Calculated properties

In2S2BrI (Cm, no. 8) / LDA / minimum optical phonon frequency ω_min at the Γ point (imaginary modes negative) 27.35 cm^-1
TiVMo2N2 (Imm2) / GGA-PBEsol / minimum optical phonon frequency ω_min at the Γ point (imaginary modes negative) 171.4 cm^-1 / electron-phonon coupling strength λ 0.501 / electron mean free path λ (300 K) 3.790 nm
SnTiSi2O7 (C2, no. 5), lattice parameters set to SnZrSi2O7 values / GGA-PBEsol / minimum optical phonon frequency ω_min at the Γ point (imaginary modes negative) -41.63 cm^-1 / one-third of the trace of the high-frequency dielectric tensor 5.190 / zero-frequency electronic refractive index (directional average) 2.278
hcp Fe, (11-20) biaxial strain, ε = -1.5% / r²SCAN / minimum optical phonon frequency ω_min at the Γ point (imaginary modes negative) 252.8 cm^-1
LiGaSeS (I212121, no. 24), (001) biaxial strain, ε = +0.75% / HSE06 / minimum optical phonon frequency ω_min at the Γ point (imaginary modes negative) 91.92 cm^-1
Mg2ZnPb3Se3Te3 (P31m, no. 157) / GGA-PBEsol / minimum optical phonon frequency ω_min at the Γ point (imaginary modes negative) 39.89 cm^-1
ZrTa3B4 (zirconium tantalum boride) (Pmm2, no. 25) / PET-OMat-S (machine-learned potential) / minimum optical phonon frequency ω_min at the Γ point (imaginary modes negative) 120.4 cm^-1
Ba3BeN2S (P4/mmm, no. 123) / HSE06 / minimum optical phonon frequency ω_min at the Γ point (imaginary modes negative) -119.5 cm^-1